- short-circuited Au/KNbO3/Au heterostructure (tetragonal P4mm film, all layers (001)-oriented), 16 cation planes thick, ending in NbO2 below and KO above, fcc Au strained to fit the film, abrupt single-domain model, polarized toward the top interface, at the interface that the polarization points toward: r²SCAN+rVV10 (remark: not checked against measurements) distance from the film's outermost cations to the electrode's first plane 2.91 Å, buckling of the electrode's first plane 0.27 Å, Bader charge of the nearer half of the electrode 0.00 e/nm², mean Bader charge of the film's outermost O -1.13 e, greatest height of the film's O beyond its outermost cations -0.03 Å